Simulation summary

PBE0-D3(BJ)//ωB97X-D3(BJ) run on the gas-phase ligand exchange SiHCl3 + TiCl4 → SiCl4 + TiHCl3 (remark: not checked against measurements) finished: activation enthalpy at 298 K relative to the separated reactants on the singlet surface = 111.8 kJ/mol
ωB97M(2)//PBE0-D3(BJ) run on the gas-phase reaction Ga(iBu)3 → GaH(iBu)2 + Me2C=CH2 (remark: the same calculation in ωB97M-V missed its lab check) finished: one-step activation enthalpy at 298 K = 128.4 kJ/mol
ωB97M-V//ωB97X-D3(BJ) run on bimolecular gas-phase abstraction step Cl + SiH2I2 → SiHI2 + HCl (remark: this method missed its lab check on activation energies; a lower saddle may exist) finished: 298 K activation enthalpy for the doublet channel measured from the separated-reactant asymptote = -5.4 kJ/mol
PW6B95-D3(BJ)//ωB97X-D3(BJ) run on the gas-phase reaction Mo(cyclo[CH2CHCHCHCHCHCH])(CO)2 + Si(OH)(NH2)3 → MoH(cyclo[CH2CHCHCHCHCHCH])(OSi(NH2)3)(CO)2, second reactant: a molecular model of a silanol on nitride; surface modeled: silicon nitride (remark: not checked against measurements) finished: activation enthalpy at 298 K relative to the separated reactants on the singlet surface = 7.0 kJ/mol